{"compound": "amorphous InGaZnO4 with a low mass density of 4.75 g cm⁻³", "system": "O atom (bonded to 4 Zn; 3.62 Å from the defect) at an O vacancy (charge +2; the missing O was bonded to 1 In and 2 Ga; nearest metals In at 2.5 Å, Ga at 2.6 Å, Ga at 2.8 Å, Zn at 3.3 Å and Zn at 3.3 Å)", "method": "r²SCAN", "remark": "such values missed their lab check; a learned potential made the glass", "quadrupole coupling C_Q of ¹⁷O [MHz]": 2.82, "field-gradient asymmetry η": 0.42}